DFT results

Formula, System, Method, Nearest-neighbor V-C distance (charge state +3) [Å], Magnitude of the V displacement from its lattice site for defect charge +3 [Å], Nearest-neighbor V-C distance (charge state +2) [Å], Magnitude of the V displacement from its lattice site for defect charge +2 [Å], Nearest-neighbor V-C distance (charge state +1) [Å], Magnitude of the V displacement from its lattice site for defect charge +1 [Å]
4H-silicon carbide, "vanadium at the C position, at the 2a Wyckoff position with 4 Si nearest neighbours, average distance 1.89 Å", DD-RSH-CAM, 2.00, 1.55, 2.01, 1.47, 2.13, 1.27